Calculated properties

Q: What does GGA-PBEsol give for Fe<sub>2</sub>Sb<sub>3</sub> in R-3c (+0.75% biaxial strain in the (0001) plane) (remark: doubtful)?
A: The longest Fe bond length in the first coordination shell is 2.562 Å.

Q: What does r²SCAN give for Ru<sub>2</sub>CoNi<sub>2</sub>Al<sub>3</sub> in R3m?
A: The density of states within about 0.2 eV of the Fermi energy is 0.561 states/eV per atom, the spin polarisation of the electronic states near the Fermi level is -55.43 % and the largest local magnetic moment (spin contribution) is 2.178 μ_B.

Q: What does GGA-PBEsol give for Zr<sub>3</sub>PO in R-3?
A: The V/N is 16.9 Å³ per atom.

Task: estimate the HSE result for B2PSb in Pmc21.
Answer: formation energy per atom 0.01 eV atom⁻¹

Task: estimate the r²SCAN result for Ba2CoPtN in P4/mmm (at 6 GPa).
Answer: V/N 21.3 Å³ per atom

Q: What does MACE-MPA-0 (machine-learned potential) give for V4W3 in R-3m?
A: The V/N is 14.6 Å³ per atom.

Q: What does rVV10 give for C<sub>24</sub>H<sub>18</sub>NPS in P-1 (at 1 GPa)?
A: The harmonic average of the effective mass of holes over crystal directions is 3.744 m_0.

Q: What does HSE give for ordered Cd<sub>0.6</sub>Zn<sub>0.4</sub>Se<sub>0.6</sub>Te<sub>0.4</sub> in Cm (-0.75% uniaxial strain along [100])?
A: The calculated band gap E<sub>g</sub> is 1.35 eV.

Q: What does PET-OMat-S (machine-learned potential) give for InGa<sub>2</sub>BP<sub>4</sub> in R3m?
A: The formation energy per atom is -0.13 eV atom⁻¹.

Q: What does HSE give for ordered FeSi<sub>4</sub>As<sub>1.5</sub>P<sub>2.5</sub> in P1 (P1 order with 53% unlike pairs)?
A: The calculated minimum vertical band gap is 2.019 eV and the energy relative to the P1 ordering with 58% unlike pairs is -5.437 meV/atom.

Q: What does EAM (force field) give for Co<sub>5</sub>Pd<sub>4</sub>Ni in P3m1?
A: The V/N is 12.8 Å³ per atom.

Task: estimate the r²SCAN result for TaRh<sub>6</sub>Al<sub>5</sub> in Cmmm.
Answer: formation energy per atom -1.02 eV atom⁻¹

Task: estimate the r²SCAN result for In<sub>2</sub>Ga<sub>3</sub>Al<sub>2</sub>P<sub>7</sub> in R3m.
Answer: harmonic average of the effective mass of holes over crystal directions 0.326 m_0

Task: estimate the DD-r2SCANH result for CsHTe in P2<sub>1</sub>/m (at 2 GPa).
Answer: calculated band gap E<sub>g</sub> 2.74 eV

Q: What does GGA-PBEsol give for PbSn2MgS4 in P2/m?
A: The formation energy per atom is -0.67 eV atom⁻¹.

Task: estimate the r²SCAN result for ordered Ba<sub>0.5</sub>Ca<sub>0.5</sub>Y<sub>2</sub>O<sub>4</sub> in F-43m.
Answer: electron effective mass 0.47 m_0